DFT results

MnS in No. 166, substitutional Se on the S site, 1 in 14; DFT-LDA (remark: doubtful: it includes the strain energy of another functional's geometry); substitution energy E_sub 0.69 eV
WSSe in R3m, sheet, 1 layer; DFT (PBEsol); m_h* (harmonic average over directions) 0.450 m_0
Si2C(010) surface in No. 20, 11.0 Å film; DFT (PBE); average distance from each atom to its closest neighbor 1.918 angstrom; film thickness (nucleus to nucleus) 10.59 angstrom; minimum interatomic distance 1.888 angstrom
Nb3TaAsP3 in No. 8; DFT-LDA; DOS near E_F (about ±0.4 eV) 0.256 states/eV per atom
LaRhAs in I41md, Si substituting for As, 25% Si; r2SCAN meta-GGA; DOS near E_F (about ±0.4 eV) 0.527 states/eV per atom
BiK3O3 in No. 198, substitutional Cd on the Bi site, 1 in 4; DFT (PBEsol); unit-cell edge length a 8.333 angstrom; average distance from the dopant site to its 3 nearest neighbors 2.081 angstrom; ΔV/V (per-atom volumes) -0.788 %
Al2AsSb in No. 160, substitutional Ga on the Al site (next to 1 As and 3 Sb), 1 in 14; DFT-LDA; computed largest eigenvalue gap in the neighborhood of the Fermi level 0.447 eV; computed energy gap between occupied and unoccupied states 0.447 eV
BiPbAg2Li4(11-20) surface in No. 160, 4.7 Å film; DFT (PBEsol); work function φ 3.75 eV
Sn2AuNi(10-10) surface in No. 164, 10.8 Å film; DFT (PBE); work function φ 4.31 eV
ZnSnI5Br, sheet; DFT (PBEsol) (remark: doubtful); electron affinity χ 5.15 eV
Mg2SiO4 in No. 164, substitutional N on the O site (site 1 of 2), 1 in 24; r2SCAN meta-GGA; unit-cell edge length a 5.938 angstrom; lattice parameter c 4.811 angstrom; mean shortest interatomic distance from the doping site 1.677 angstrom; ΔV/V (per-atom volumes) 0.671 %
PtS2 in No. 164, 2D slab, 4 layers; HSE06 hybrid DFT; computed smallest valence-to-conduction band gap at the same k-point 1.620 eV